Calculated properties

| crystal | space group | system | functional | remark | energy relative to the Cm order [meV/atom] |
|---|---|---|---|---|---|
| SrBaNa<sub>2</sub>B<sub>2</sub>O<sub>6</sub> | C2/m | C2/m ordered phase, 40% dissimilar pairs | hybrid DFT (HSE06) | doubtful: it includes the strain energy of another functional's geometry | -0.405 |
| SnCdCu<sub>2</sub>Se<sub>3</sub>Te | Amm2 | - | AM05 | doubtful: it includes the strain energy of another functional's geometry | 5.449 |
| Al2Ga2N2PAs | Amm2 | Amm2 order with 50% unlike pairs | DFT (LDA) | doubtful: it includes the strain energy of another functional's geometry | 1.007 |
| NbTaC<sub>2</sub> | C2/m | R-3m ordering | SCAN | doubtful: it includes the strain energy of another functional's geometry | -1.444 |
| Y<sub>2</sub>SrBaO<sub>5</sub> | P-1 | P-1 ordered phase, 100% dissimilar pairs | DFT (LDA) | doubtful: it includes the strain energy of another functional's geometry | -3.768 |
| Al<sub>4</sub>InAsPSb<sub>3</sub> | P1 | P1 ordered phase, 60% dissimilar pairs | DFT (LDA) | doubtful: it includes the strain energy of another functional's geometry | 0.371 |
| NbK<sub>3</sub>O<sub>2</sub>SeS | Cmc2<sub>1</sub> | - | HSE12s | doubtful: it includes the strain energy of another functional's geometry | 0.484 |
| AlGaBSb<sub>3</sub> | Cm | P1 ordered phase, 57% dissimilar pairs | PBE0 | doubtful: it includes the strain energy of another functional's geometry | 26.82 |
| Si<sub>2</sub>S<sub>3</sub>Se | P1 | P1 ordering | DFT (LDA) | doubtful: it includes the strain energy of another functional's geometry | -0.226 |
| Pt<sub>2</sub>WMoNbSi<sub>6</sub> | P1 | P1 ordered phase, 100% dissimilar pairs | DFT (r2SCAN) | - | 0.367 |
| V<sub>3</sub>TaB<sub>4</sub> | Cm | Imm2 ordering | RPA@r²SCAN | - | 0.996 |
| ZnCu<sub>2</sub>GeS<sub>3</sub>Te | Cm | P1 ordered phase, 50% dissimilar pairs | PET-OMat-S (machine-learned potential) | - | -0.880 |
| Ag3AuSb4Te4 | P1 | P1 order | PET-OMat-S (machine-learned potential) | - | 0.156 |
| Li<sub>3</sub>NaO<sub>4</sub> | P1 | P1 ordering | DFT (r2SCAN) | doubtful: the cells may differ in a second way, such as a distortion that only some of them made, so their differences needn't come from the stated change | -31.54 |
| ZrHfS<sub>2</sub>Se<sub>2</sub> | Pm | - | hybrid DFT (HSE06) | doubtful: it includes the strain energy of another functional's geometry | 0.005 |
| NbTaPbO<sub>6</sub> | P-1 | P-1 ordered phase, 33% dissimilar pairs | SevenNet-l3i5 (machine-learned potential) | - | -0.379 |
| Ga<sub>2</sub>Te<sub>2</sub>ClBr | P-1 | P-1 ordered phase, 100% dissimilar pairs | r²SCAN+D4 | - | -0.365 |
| MgZnS2 | P1 | P1 order | DFT (PBEsol) | - | 2.778 |
| BiSbS4 | P1 | P1 order with 50% unlike pairs | r²SCAN+D3(BJ) | - | 1.607 |
| SnCdCs<sub>2</sub>TeSe<sub>3</sub> | Cmm2 | - | r²SCAN+D3(BJ)-ATM | doubtful: it includes the strain energy of another functional's geometry | -0.781 |
| Ge<sub>4</sub>SeS<sub>3</sub> | Pm | Pm ordered phase, 33% dissimilar pairs | DFT (LDA) | doubtful: it includes the strain energy of another functional's geometry | -0.080 |
| In2AlGa3Se6 | P1 | P1 order | DFT (LDA) | doubtful: it includes the strain energy of another functional's geometry | 0.768 |
| HgLi<sub>2</sub>SiSe<sub>3</sub>Te | P1 | P1 ordered phase, 50% dissimilar pairs | hybrid DFT (HSE06) | doubtful: it includes the strain energy of another functional's geometry | 6.457 |
| HgAgAu<sub>5</sub>Pd<sub>2</sub> | P-1 | P-1 ordered phase, 0% dissimilar pairs | PET-MAD-S 1.6 (machine-learned potential) | - | -1.309 |